At the HSE06 level, Y6C3Se2S (C2/m) shows a cell volume per atom of 20 Å³/atom.

At the LDA level, ordered ZnS0.75Se0.25 (Amm2, no. 38) shows a cell volume per atom of 19 Å³/atom.

At the SevenNet-0 (machine-learned potential) level, BaNi2Si2O7 (I4/mmm, no. 139) (remark: not the ground state) shows a cell volume per atom of 10 Å³/atom.

At the HSE06 level, HgSc4As4Se (R3m, no. 160) shows a cell volume per atom of 29 Å³/atom.

At the PET-OMat-S (machine-learned potential) level, BiSeO (I4/mmm, no. 139) shows a cell volume per atom of 21 Å³/atom.

At the LDA level, ScCoC2 (Amm2) shows a cell volume per atom of 10 Å³/atom.

At the MACE-MPA-0 (machine-learned potential) level, Sc2ZrZn3 (P4/mmm, no. 123) shows a cell volume per atom of 19 Å³/atom.

According to r2SCAN, CsTlCu2Br3Cl (P1) (-2.4% biaxial strain in the (001) plane) has a cell volume per atom of 34 Å³/atom.